Calculated properties

Si(100) (2×1) reconstructed surface with every dimer atom capped by one H, reaction TiI4 → TiI3* + I* (opening one of the surface's Si-Si bonds), surface cell area 1.18 nm² by r2SCAN+rVV10 (remark: this method missed its lab check on barriers) => activation barrier (from the adsorbed state) 1.44 eV, transition-state energy (relative to the separated reactants) 0.99 eV